Calculated properties

According to PBEsol, α-PbO2-type TiO2 with 2 Ga for Ti and 2 Sb for Ti in 8 formula units (lowest arrangement found, stress-free) (remark: the same calculation in r2SCAN+rVV10 missed its lab check; these methods wrongly put other TiO2 phases below rutile; the α-PbO2-type cell's phonons weren't tested) has an E − E_rutile of 33.5 meV per formula unit.

According to r²SCAN+rVV10, (Mg, H) co-doped anatase TiO₂ (1 Mg_Ti + 2 H_i in 8 f.u.) (lowest arrangement found, stress-free) (remark: this method missed its lab check; these methods wrongly put other TiO2 phases below rutile) has an E − E_rutile of 30.2 meV per formula unit.

According to PBEsol, anatase-type TiO₂ with Sn occupying 1 of the Ti sites in 16 formula units (stress-free) (remark: the same calculation in r2SCAN+rVV10 missed its lab check; these methods wrongly put other TiO2 phases below rutile) has an E − E_rutile of -47.3 meV per formula unit.

At the HSE06 on r²SCAN+rVV10 geometries level, C-substituted α-PbO₂-type TiO₂ (1 C_Ti per 8 f.u.) (stress-free) (remark: the same calculation in r2SCAN+rVV10 missed its lab check; these methods wrongly put other TiO2 phases below rutile; the α-PbO2-type cell's phonons weren't tested) shows an E − E_rutile of 43.9 meV per formula unit.